Simulation summary

an intermetallic BaPdPtSn₂(001) slab (space group #129) (Sn termination above 2 Pd) was studied in r2SCAN, where its WF equals 4.49 eV.

The (110) surface of CuBe2GaSe4 (space group I-42m) (ending in CuGaSe2 over Be2Se2 and, on the other side, ending in Be2Se2 over CuGaSe2) was studied in r2SCAN, where its avg. surface energy γ_s equals 0.48 J m-2, its offset of occupied surface levels above the VB edge equals 0.15 eV and its average isotropic surface stress (positive = tensile) equals 0.4 N/m.